With DFT-PBEsol, we obtain for beryllium telluride in P42/mnm a Γ-point frequency of the computational cell's topmost phonon branch of 510.6 cm⁻¹.
Calculations on Ra2SeF2 in I4/mmm with DFT-r2SCAN yield a Γ-point frequency of the computational cell's topmost phonon branch of 280.4 cm⁻¹.
Calculations on MnFeAl3 in Cmcm with DFT-r2SCAN (remark: doubtful) yield a Γ-point frequency of the computational cell's topmost phonon branch of 368.0 cm⁻¹.
Calculations on CsRbLi2Br3Cl in Amm2 with DFT-HSE06 yield a Γ-point frequency of the computational cell's topmost phonon branch of 336.9 cm⁻¹ and an alloy formation enthalpy from the Amm2 parent compounds CsRbLi2Br4 and CsRbLi2Cl4 of 8.849 meV per atom.